Task: estimate the HSE result for the Te–vacancy complex (Te_Si–V_Si) in Si (charge 0, spin 1, about C3v symmetry, nucleus: Te with 3 Si at 2.60 Å, part of the defect, 3.53 Å from the atom with the most spin) (remark: the ground state is unsure; the isotropic part lacks core polarization; in a test radical the isotropic part was over 25% off the all-electron value).
Answer: isotropic ¹²⁵Te hyperfine coupling a 113 MHz and anisotropic ¹²⁵Te hyperfine constant b (A∥ = a + 2b) -4.60 MHz